Computed values

| crystal | symmetry | case | theory | remark | result |
|---|---|---|---|---|---|
| transition state 1 in the aqueous-phase Ga–N scission of the GaN model cluster GaF$_{2}$(H$_{2}$O)-NHGa(OH)$_{2}$(H$_{2}$O) by H$_{3}$PO$_{4}$ | - | 3 further explicit waters, etchant at 1 mol/L, a path on which the metal first binds the new group; at this point: Ga-O forms | ωB97M-V/SMD//B3LYP-D4 | - | WBI of the Ga–N bond to the leaving group 0.54; IAO atomic charge at the Ga centre 1.42 e; leaving N atom charge (IAO) -0.95 e; Wiberg index for the partially formed Ga-O bond 0.12 |
| Si | - | substitutional sulfur atom, neutral, defect concentration 1 × 10²⁰ cm⁻³ | r2SCAN + T-matrix and Boltzmann transport | this method missed its lab check; rough, as its electronic state depends on the k-points; sensitive to a small gap between the defect's levels | reduction in lattice thermal conductivity at 300 K 65 %; Δ(1/κ) at 300 K 11 m K/kW |
| protonolysis channel of the gas-phase PtCl2(CO)2 + (CH3)2NNH2 reaction leading to Pt(CH3N(CH3)NH)Cl(CO)2 + HCl | - | - | ωB97X-D3(BJ) | - | molar reaction entropy Δ$_{r}$S at T = 298 K and p = 1 bar -29.7 J/(mol K); ΣZPE(products) − ΣZPE(reactants) -12.8 kJ mol⁻¹ |
| otherwise clean GaP(110) | - | reaction AsHC(CH3)3* → AsH* + H* + CH2C(CH3)2(g) (β-hydride elimination; the group's β H atom goes to a surface P atom that is bonded to its site) at two bonded surface atoms (Ga-AsHC(CH3)3 and P-H), 1.25 nm² cell | rev-vdW-DF2//r2SCAN+rVV10 | not checked against measurements | energy change of reaction, final state = separated products 2.12 eV; ΔE$_{rxn}$ (adsorbed products, before desorption) 1.64 eV; desorption energy of the volatile product 0.48 eV |
| a-InGaO (In:Ga = 1:1) | - | Ga atom (bonded to 4 O at 1.82 to 1.91 Å) (the highest in coupling of 3 such), defect-free, melt-quenched sample 6 | r²SCAN | such values missed their lab check; a learned potential made the glass | ⁷¹Ga quadrupole coupling C_Q (eQV_zz/h) 16.6 MHz; asymmetry η$_{Q}$ of the quadrupole coupling tensor 0.53 |
| bare (010) β-Ga$_{2}$O$_{3}$ | - | N atom (bonded to 2 C and Si, and to Ga of the surface; one of 2 alike) of intact adsorbed SiMe2(NMe2)2, adsorbate coverage of 0.73 per nm² | PBEsol ΔSCF on r2SCAN+rVV10 geometries | not checked against measurements; the surface is metastable, as it has a lower form; at best metastable, as a reacted form is lower | N 1s XPS chemical shift vs. N bonded to 2 C and one Si in gas-phase BDMADMS 2.32 eV |
| bare Pt(111) | - | reaction SiH3* → SiH2* + H* (further dissociation; following SiH4 → SiH3* + H*; the grafted Si is bonded to one Pt of the surface), 1.07 nm² cell | r2SCAN+rVV10 | not checked against measurements; its electronic state is in doubt | ΔE$_{rxn}$ -1.03 eV |
| a-InZnO (In:Zn = 1:2) | - | O atom (bonded to 1 In and 3 Zn; 3.82 Å from the defect) at an O vacancy (charge +2; the missing O was bonded to 2 In and 2 Zn; nearest metals Zn at 2.2 Å, Zn at 2.7 Å, In at 2.8 Å, In at 3.0 Å and Zn at 3.1 Å) | LAK on r2SCAN geometries | such values missed their lab check; a learned potential made the glass | ¹⁷O quadrupolar coupling constant C_Q -1.31 MHz |
| Ti$_{3}$SiC$_{2}$ | P6$_{3}$/mmc, No. 194 | vacancy-mediated migration of palladium, replacing silicon, with a silicon-site vacancy as its partner | RPBE on r2SCAN geometries | not checked against measurements | E$_{b}$(solute–vacancy), with E$_{b}$ > 0 for attraction -0.02 eV |
| an α-In2Se3-type monolayer of GaInS3 (S-Ga-S-In-S from the bottom) | - | the polar form is the one with its fourfold metal below, uniform polarization reversal at fixed lattice, starting with the fourfold metal below and sixfold above, s is the path length over all atoms | r2SCAN+rVV10 | not checked against measurements | electrostatic potential offset of the upper vacuum from the lower vacuum at path coordinate s = 2.21 Å -0.50 V; electrostatic potential offset of the upper vacuum from the lower vacuum at path coordinate s = 2.55 Å 0.03 V; electrostatic potential offset of the upper vacuum from the lower vacuum at path coordinate s = 2.88 Å 0.57 V; electrostatic potential offset of the upper vacuum from the lower vacuum at path coordinate s = 3.18 Å 1.00 V; electrostatic potential offset of the upper vacuum from the lower vacuum at path coordinate s = 3.51 Å 1.22 V; electrostatic potential offset of the upper vacuum from the lower vacuum at path coordinate s = 3.85 Å 1.33 V |
| bare monoclinic HfO2(001) | - | surface Hf atom (bonded to 6 O; 0.9 Å below the adsorbate-free surface's top heavy atom) beside intact adsorbed hexafluorobutadiene, coverage 0.95 per nm² | r2SCAN on r2SCAN+rVV10 geometries | the surface is metastable, as it has a lower form; at best metastable, as a reacted form is lower; a bond of the surface opens | ground-state q$_{Bader}$(Hf) 2.64 e; q$_{Bader}$(Hf) with the core hole (hole charge included) 2.78 e |
| wurtzite Al$_{0.67}$Sc$_{0.33}$N(0001) capacitor with short-circuited Pt(111) electrodes | - | 8 cation planes thick, ordered alloy with zigzag chains of the rarer cation, fcc Pt strained to fit the film, abrupt single-domain model, polarized from bottom to top, with one N vacancy in the layer of cation plane 5 from the bottom, one per 55 Å², neutral cell | RPBE on r2SCAN+rVV10 geometries | not checked against measurements | uncorrected E$_{form}$ per vacancy with μ set by N$_{2}$ at 0 K 3.13 eV |
| Si$_{2}$Cl$_{6}$ on NiSi(111) (Ni/Si termination) precovered by N,N′-diisopropylacetamidinate at 1.3 per nm² | - | 1.54 nm² cell, iPr-amd: N,N'-diisopropylacetamidinate | RPBE//rev-vdW-DF2 | the same calculation in rev-vdW-DF2 missed its lab check on clean surfaces | ΔE$_{ads}$ (negative for stable adsorption) 0.29 eV |
| (001)-oriented polar orthorhombic Hf$_{0.5}$Zr$_{0.5}$O$_{2}$ film (space group Pca2_1) between two short-circuited RuAl(110) electrodes | - | 8 cation planes thick, ordered alloy, CsCl-type RuAl strained to fit the film, abrupt single-domain model, polarization counted from cubic fluorite, with 1/2 O added for each outermost cation at its top interface, polarized away from the top interface, planes counted from the interface that the polarization points away from | r2SCAN+rVV10 | not checked against measurements | out-of-plane component of the cation–anion relative polar displacement for cation layer 7 0.30 Å |
| GaN (gallium nitride) | - | defect pair of a manganese-for-gallium substitution and an oxygen-for-nitrogen substitution, charge 0, spin 5/2, about Cs symmetry, nucleus: Ga with 4 N at 1.91 to 1.97 Å, 3.19 Å from the atom with the most spin, mean of 2 alike | r2SCAN on HSE06 geometries | - | ⁶⁹Ga quadrupole coupling constant -7.87 MHz; N↑ − N↓ in the atom's Voronoi cell 0.009 electrons |
| shorted thin-film capacitor of wurtzite-structured Al$_{0.67}$Sc$_{0.33}$N(0001) with Ti-terminated TiN(111) as top and bottom electrodes | - | 8 cation layers, zigzag-chain ordered alloy, rock-salt TiN lattice-matched to the film, abrupt monodomain, interfacial electrode metal plane at the top interface substituted by Ru, polarization directed away from the top interface | LDA on r2SCAN+rVV10 geometries | not checked against measurements; the electrode is strained by up to 5.6%; an electrode reconstructed | modification-induced shift of the top electron barrier height relative to the unmodified interface 0.83 eV |